| Crystal | Space group | Method | Inverse range of the dielectric screening [Å⁻¹] |
|---|---|---|---|
| InTeI | P3m1 | a fit to the RPA's screening (on r²SCAN's bands) | 1.11 |
| double perovskite cesium sodium indium chloride | - | a fit to the RPA's screening (on r²SCAN's bands) | 1.27 |
| ordered PbI₀.₅BrCl₀.₅ | Pmc2₁ | a fit to the RPA's screening (on r²SCAN's bands) | 1.19 |
| strontium dioxide (SrO₂) | Pnma | a fit to the RPA's screening (on r²SCAN's bands) | 1.41 |